We ran ωB97X-D3(BJ) on the Zn(C₂H₅)₂ + CH₃OH → Zn(C₂H₅)(CH₃O) + C₂H₆ protolysis transition state in the gas phase (singlet path) and found that its H-C distance (forming bond) is 1.44 Å and its H-C Mayer bond order (forming bond) is 0.43.